Simulation summary

We ran DD-PBE0 on a neutral Te vacancy (site 6 of 6) in Zn$_2$HgCd$_3$Te$_6$ (P1) (simulation box of 36 atoms) and found that its theoretical widest band gap in the vicinity of the Fermi level is 1.408 eV and its theoretical highest occupied to lowest unoccupied eigenvalue gap is 1.408 eV. When O substituting for N in Zr3SnN (Cmcm) (1 in 6) is calculated with MACE-MPA-0 (machine-learned potential), the substitution energy E$_{sub}$ is -1.5 eV. We ran GGA-PBEsol on the (110) surface of Heusler InPd$_2$Er (thickness t = 9.4 Å) and found that its work function φ is 3.4 eV. We ran r²SCAN on the (100) surface of SnLaO (P4/nmm) (thickness t = 8.1 Å) and found that its work function φ is 2.0 eV. When a neutral Ga vacancy in GaSc$_3$O (P6$_3$/mmc) (simulation box of 30 atoms) is calculated with optB88-vdW, the D(E) averaged from about 0.4 eV below to about 0.4 eV above E$_F$ is 0.973 states/eV per atom. We ran LDA on In substituting for Sn in SnZnCu$_2$SSe$_3$ (P1) (on 1 of 4 sublattice sites) (remark: doubtful: it includes the strain energy of another functional's geometry) and found that its substitution energy E$_{sub}$ is -0.4 eV. When the (11-20) surface of Pb$_2$MgS$_2$Se (P3m1) (thickness t = 6.1 Å) is calculated with EV93, the E$_{vac}$ − E$_{VBM}$ is 4.3 eV. We ran r²SCAN on a neutral Mg vacancy (site 1 of 4) in CdMg4ZnO6 (Cm) (36-atom cell) and found that its mean outward relaxation of the nearest neighbours around the defect is 0.264 Å and its largest atomic shift in the host crystal is 0.505 Å. When a thin film exposing the (10-10) face of Ga$_4$MgSr (~12 Å thick, indexed on the ordered crystal's axes, outermost Ga replaced by Al) is calculated with GGA-PBEsol, the mean distance to the closest neighbouring atom is 2.794 Å, the vertical height h between the lowest and highest atoms is 10.46 Å and the nearest-neighbor distance between a substituted site and the rest of the film is 2.609 Å. We ran rMS-RPBEl on the (010) surface of Ca3Pt4Si2 (C2/m) (6.4 Å film) and found that its D(E) averaged from about 0.2 eV below to about 0.2 eV above E$_F$ is 0.462 states/eV per atom. We ran r2SCAN+SOC on a neutral B vacancy in Pt$_8$LaBaB$_2$ (P6/mmm) (simulation box of 36 atoms) and found that its D(E) averaged from about 0.4 eV below to about 0.4 eV above E$_F$ is 0.509 states/eV per atom. When Mo substituting for vanadium in Cr3Si-type PtV$_3$ (on 1 of 24 sublattice sites) is calculated with r²SCAN, the substitution energy E$_{sub}$ is 0.5 eV. We ran HSE on the (100) surface of Zn$_5$Ag$_4$ (I4/mmm) (thickness t = 4.1 Å) and found that its theoretical bandgap energy is 0.0 eV. When the (10-10) surface of Bi$_2$GaHf$_6$ (P-62m) (thickness t = 6.6 Å) is calculated with r²SCAN, the mean distance to the closest neighbouring atom is 2.794 Å, the film thickness measured between the outermost atomic centers is 4.757 Å and the shortest interatomic distance is 2.660 Å. When the (100) surface of Al$_3$ZnTi$_2$ (Cmmm) (thickness t = 7.7 Å) is calculated with PET-MAD-S 1.6 (machine-learned potential), the surface energy γ is 2.0 J/m2. We ran HSE on a thin film exposing the (110) face of InZnLaCa (thickness ~8 Å, Sr replacing the outermost Ca atoms) and found that its theoretical bandgap energy is 0.0 eV. We ran GGA-PBEsol on a neutral Y self-interstitial in Y$_8$Ge$_3$TeSe$_4$ (R-3m) (simulation box of 32 atoms) and found that its D(E) averaged from about 0.4 eV below to about 0.4 eV above E$_F$ is 0.333 states/eV per atom. When the (010) surface of Al$_5$GaMn$_4$ (C2/m) (thickness t = 7.9 Å) is calculated with GGA-PBEsol, the surface energy γ is 1.9 J/m2. When a neutral In vacancy in SrInSn4 (Immm) (24-atom cell) is calculated with r2SCAN+SOC, the D(E) averaged from about 0.4 eV below to about 0.4 eV above E$_F$ is 0.387 states/eV per atom. We ran B1WC on Zr substituting for La in MnLa$_2$BaS$_5$ (I4/mcm) (on 1 of 8 sublattice sites) (remark: not the ground state) and found that its net spin magnetic moment per cell is 19 μ_B and its largest local spin magnetic moment μ$_{spin}$ is 4.127 μ_B. We ran OFR2 on Ir substituting for Zn in zinc blende ZnSe (F-43m) (on 1 of 16 sublattice sites) and found that its net spin magnetic moment per cell is 3 μ_B and its largest local spin magnetic moment μ$_{spin}$ is 1.638 μ_B. We ran HISS on CrTiSiN (R3m) and found that its D(E) averaged from about 0.2 eV below to about 0.2 eV above E$_F$ is 0.372 states/eV per atom, its near-E$_F$ spin polarization is -28.18 % and its largest local spin magnetic moment μ$_{spin}$ is 2.312 μ_B. When the Sn_Rh defect in rhombohedral RhInSr3O6 (R-3c, #167) (1/4 substitution) is calculated with r²SCAN, the lattice parameter along the a axis is 9.713 Å, the c is 11.50 Å, the avg. dopant–NN distance (6 neighbors) is 2.078 Å and the ΔV$_{atom}$/V$_{atom}$ is 2.346 %. We ran r2SCAN+D3(BJ)+SOC on Pt$_2$Mg$_5$ (C2/c) and found that its D(E) averaged from about 0.4 eV below to about 0.4 eV above E$_F$ is 0.344 states/eV per atom. When Cu2HfS2Se (C2/m) is calculated with r²SCAN, the orientationally averaged effective hole mass (harmonic average) is 0.534 m0. When the (110) surface of CuYP (I4$_1$md) (thickness t = 6.9 Å) is calculated with HSE, the theoretical bandgap energy is 0.0 eV. We ran PET-OMat-S (machine-learned potential) on a neutral S vacancy (6-fold site) in HfCa$_6$S$_8$ (Fm-3m) (relative to the pure elements, supercell of 30 atoms) and found that its E$_f$ is 4.7 eV. When a neutral In self-interstitial in In$_5$As$_4$Sb (Cm) (relative to the pure elements, supercell of 30 atoms) is calculated with SevenNet-l3i5 (machine-learned potential), the E$_f$ is 1.9 eV. When a neutral Se vacancy (site 3 of 3) in a sheet of SnHfSSe$_3$ (simulation box of 24 atoms) is calculated with r²SCAN (remark: doubtful), the E$_{vac}$ − E$_{CBM}$ is 5.2 eV. When a two-dimensional (2D) nanosheet of lizardite (Mg$_3$H$_4$Si$_2$O$_9$) (P31m) (2-layer slab) is calculated with HSE12 (remark: doubtful), the E$_{vac}$ − E$_{VBM}$ is 1.8 eV. When Mn substituting for Ir in IrMgNaH$_6$ (F-43m) (on 1 of 4 sublattice sites) is calculated with GGA-PBEsol, the substitution energy E$_{sub}$ is 2.9 eV. When a neutral Pb vacancy (site 4 of 4) in Pb7Se5Te2 (C2/m) (42-atom cell, from the pure elements) is calculated with r²SCAN, the E$_f$ is 2.3 eV.